Calculated properties

With r2SCAN+rVV10, we obtain for the (112̄0) Zn₂Mg₄As₂Te₃ surface in R3̄m a γ_surf of 0.66 J m⁻². Calculations on the (011̄2) TaTi₂C₃ surface in P3̄m1 with r²SCAN yield a γ_surf of 1.68 J m⁻². With r2SCAN+rVV10, we obtain for the (110) AlZnHgCuTe₄ surface in I4̄ a γ_surf of 0.64 J m⁻². Calculations on the (110) surface of Zr2ON2 in Pnma with GGA-PBEsol yield a γ_surf of 1.08 J m⁻².